DFT results

formula; case; method; remark; initial-state O 1s core-level binding energy shift relative to the O average in the defect-free film [eV]; defect-induced initial-state shift in the O 1s binding energy of the same atom [eV]
amorphous InGaZnO4 (cooled at 3 K/ps); "O atom (bonded to 2 In and 1 Ga; 2.94 Å from the defect) at an O vacancy holding one H (charge +1; as H on metal; the missing O was bonded to 3 In and 1 Zn; nearest metals Zn at 2.0 Å, In at 2.0 Å, In at 2.7 Å, In at 3.1 Å and Ga at 3.3 Å)"; r2SCAN; "not checked against measurements; a learned potential made the glass; without the cell's charged background, about 0.2 eV higher per unit of positive charge; with the core hole its sign may differ"; 0.19; 0.00